Calculated properties

Mn on Ga's site next to O on N's site in wurtzite GaN (P63mc) (charge 0, spin 5/2, about Cs symmetry) was studied in PBEsol on HSE06 geometries, where its net spin on all the Ga atoms equals 0.15 electrons, its net spin on all the Mn atoms equals 4.38 electrons, its net spin on all the N atoms equals 0.38 electrons and its net spin on all the O atoms equals 0.09 electrons.
Within rev-vdW-DF2, the surface reaction Al(CH3)3F(ads) + RuF4(ads) → Al(CH3)2F(ads) + Ru(CH3)F4(ads) on Al/Ru-terminated RuAl(110) (remark: this method puts whole depositions too far uphill; a bond is so stretched that an adsorbate may be little more than its pieces) is found to have a reaction energy (each species adsorbed separately) of -0.60 eV.
Within r²SCAN, O at an interstitial site in amorphous In-Ga-Zn oxide (In:Ga:Zn = 2:3:1 at. ratio) (at a site where it relaxes in charge state 0 to a peroxide ion, with O–In bonds of 2.11 and 2.17 Å on one O and 2.12 and 2.12 Å on the other) (remark: a learned potential made the glass; not checked against measurements, and a related check on crystals missed; one site in one model; includes a lasting rearrangement of the glass) is found to have a transition level above valence band (0/-2) of 0.20 eV.
Within RPBE//r²SCAN+rVV10, the etch step (*O)2SiF2 + NF3(g) → (*O)SiF3 + *ONF2 (NF3 breaking the Si-O back bond) on amorphous SiO2 with 4.1 F per nm² (at the Si that starts bonded to F at 1.56, F at 1.58, O at 1.60 and O at 1.61 Å, whose 1.61 Å bond breaks, 1.45 nm² cell) (remark: not checked against measurements; one patch of a glass that a learned potential made; one site of one small amorphous model; the surface is metastable, as it has a lower form) is found to have an adsorption energy before reaction (negative if bound) of 0.27 eV, a reaction energy (from the separated reactants to the product) of 0.22 eV and a reaction energy (from the separated reactants to the product, at the best site found) of 0.03 eV.
The Ca–Nb complex (CaHf–NbHf) in monoclinic hafnium dioxide (charge -2, spin 1/2, about C1 symmetry, nucleus: Hf with 7 O at 2.06 to 2.26 Å, 3.44 Å from the atom with the most spin) was studied in DD-PBE0 on HSE06 geometries (remark: hardly checked against measurements for such a metal; the isotropic part lacks core polarization), where its isotropic ¹⁷⁷Hf hyperfine coupling a equals 8.20 MHz and its axial ¹⁷⁷Hf hyperfine coupling b (A∥ = a + 2b) equals -0.17 MHz.
Within HSE06 ΔSCF on r²SCAN+rVV10 geometries, an N atom (in C10H31N5Ta; bonded to H, 2 C and Ta; donating an H bond to O) of reacted Ta(NMe2)5 (turned into C10H31N5Ta (with H from the slab, on O)) on OH-terminated amorphous Al2O3 (7.2 OH nm⁻²) (θ = 0.45 nm⁻²) (remark: not checked against measurements; one small patch, and a learned potential made the glass; the surface is metastable, as it has a lower form; other products may be lower) is found to have a core-level N 1s binding-energy shift (relative to N bonded to 2 C and Ta in gaseous Ta(NMe2)5, a mean over 5 such atoms) of 1.67 eV.
Within B3LYP-D4/C-PCM, the aqueous cleavage of the Si-C bond of Si(OH)3-CH3 (a cluster model of a low-k organosilicate) by F⁻ (4 further explicit waters, etchant at 1 mol/L, associative path) (remark: this method missed its lab check) is found to have a Gibbs energy rise at 25 °C (between the two points that set ωB97M-V's barrier) of 185.3 kJ/mol.
the reaction Al(CH3)2Cl* → Al(CH3)Cl* + CH3* on Al-terminated θ-CuAl2(001) precovered with 3.8 (Cp) per nm² (1.83 nm² of surface per periodic cell) was studied in harmonic transition-state theory on r²SCAN+rVV10//rev-vdW-DF2 (remark: the same calculation in rev-vdW-DF2 missed its lab check on clean surfaces' barriers; the barrier may be far too high, as the path may not begin at the reactant's lowest pose; the layer rearranges into a higher form than its reference, and a lower one may exist; the search may have missed a lower arrangement of the layer; may be too fast, as any rise to the separated fragments isn't counted), where its log10 of the reaction probability per collision from the gas (300 °C, if the layer doesn't block it) equals -12.7.